Simulation summary

phonons alone in PBEsol, at 300 K run on WC-type vanadium nitride finished: electron MFP at 300 K = 31.5 nm
phonons alone in PBEsol, at 300 K run on NaCl-type lanthanum monoxide finished: electron MFP at 300 K = 6.0 nm